First-principles data

According to PBEsol ΔSCF on HSE06 geometries, an In atom (bonded to 3 As at 2.68 to 2.75 Å and 1 In at 3.07 Å; 2.1 Å from the defect's centre; 6.8 Å into the In0.5Ga0.5As from the interface) at an As vacancy (charge +1; 7.9 Å into the In0.5Ga0.5As from the interface) in a stack of Al₂O₃ on the cation-terminated (001) face of In₀.₅Ga₀.₅As (remark: atoms' shifts narrowly missed their lab check; one small model of the interface; the alloy is an ordered stand-in) has an In 3d binding energy shift referenced to the average in the interior of defect-free In₀.₅Ga₀.₅As of 0.11 eV, an initial-state component of the In 3d binding-energy shift, referenced to the average peak position inside the pristine In₀.₅Ga₀.₅As of 0.23 eV and a screening part of ΔBE(In 3d) vs. avg. BE inside defect-free In₀.₅Ga₀.₅As of -0.12 eV.
According to r2SCAN on HSE06 geometries, N on O's site next to interstitial Cu in α-quartz SiO2 [P3221] (charge +1, spin 1/2, about C1 symmetry, nucleus: Si with 3 O at 1.60 to 1.64 Å and 1 N at 1.68 Å, 2.77 Å from the atom with the most spin, mean of 2 alike) has an atomic spin population (Voronoi partitioning) of 0.002 electrons.